Simulation summary

LDA gives MgP2O6 (P-31m) a volume per atom of 8.5 Å^3/atom.
vdW-DF-C09 predicts that LaTiN2 (P4/mmm) has an E_f of -1.79 eV/atom.
PBEsol predicts that ordered BaS0.25Se0.75 (Pmmm) has an E_f of -2.09 eV/atom.
r2SCAN predicts that CdSn3Se4 (Pm-3m) has a volume per atom of 26.2 Å^3/atom.
MACE-MPA-0 (machine-learned potential) gives BaPdTe2O6 (C2/c) a bulk modulus K of 44 GPa.
LDA gives Mg3HfZr2Ir3In3 (Imm2) (remark: doubtful: it includes the strain energy of another functional's geometry) an energy of mixing ΔE_mix (reference states: MgZrIrIn and MgHfIrIn, both in space group F-43m) of -0.511 meV atom⁻¹.
PBEsol predicts that ordered Ga0.4Al0.6P0.8As0.2 (Imm2) (at 4 GPa) (remark: without LO-TO splitting) has a highest optical phonon frequency at Γ of 478 cm-1.
HSE06 gives ZrAgPdAu (Pmmm) a lowest optical phonon frequency at Γ (imaginary shown as negative) of -53.55 cm-1.
HSE06+D3 predicts that InSbS4 (P2/m) has an a-axis lattice constant of 6.033 Å, a b lattice parameter of 3.648 Å, a lattice parameter c of 6.365 Å, a density ρ of 4.325 g/cm3, a mean nearest-neighbour distance of 2.516 Å and a β (conventional cell) of 89.97 °.
LDA predicts that Ba2Zn4Al2SiGe (Amm2) (-1.5% uniaxial strain along [001]) has a volume per atom of 20.2 Å^3/atom.
r²SCAN+rVV10 predicts that Ge4S5O3 (P1) has an effective mass of electrons of 0.69 m_0.
PBEsol+DMFT predicts that Zr2PdAu (P4/mmm) has a largest local d moment surviving at long times in the paramagnet of 0.000 μ_B, a largest equal-time local magnetic moment of any d shell of 0.769 μ_B and a quasiparticle mass enhancement factor m*/mb of 1.004.
OFR2 predicts that La2YAlO6 (R-3) has a volume per atom of 12.9 Å^3/atom.
HISS predicts that MgLaNi2As2 (P-3m1) has a volume per atom of 17.0 Å^3/atom.
PET-MAD-S 1.6+D3(BJ) (machine-learned potential) predicts that ScSbSeTe2 (C2/m) has a Hill shear modulus of 18.28 GPa, a Hill Young's modulus EH of 44.77 GPa and a νH of 0.225.
LDA gives PbSi6C (P3m1) an E_f of 0.43 eV/atom.
r2SCAN predicts that Y5Sc3O4 (C2) has an E_f of -2.06 eV/atom.
HSE06 predicts that Nb2NiAl3 (P63/mmc) (remark: without LO-TO splitting) has a highest optical phonon frequency at Γ of 540 cm-1.
PBEsol gives Tl2HSBr (P21/m) (-1% uniaxial strain along [100]) (remark: without LO-TO splitting) a highest optical phonon frequency at Γ of 2480 cm-1.
LDA gives In2Se5 (I4/m) an E_f of -0.32 eV/atom.
r2SCAN gives SnSi6C (Pm) a volume per atom of 18.6 Å^3/atom.
HSE06 predicts that CsZnI3 (Cmc21) (at 3 GPa) has a calculated Eg (direct) of 3.902 eV.
r²SCAN+SOC gives ScNbV2P2 (I4mm) an electronic DOS in a window of about ±0.2 eV centered on the Fermi energy of 0.557 states/eV per atom.
r2SCAN predicts that Ca2AlSn3Ge4 (Cm) (remark: doubtful: the cell and its end members may not have kept one structure) has an energy of mixing ΔE_mix (reference states: CaAl2Ge2 and CaSn2Ge2, both in space group P-3m1) of 35.78 meV atom⁻¹.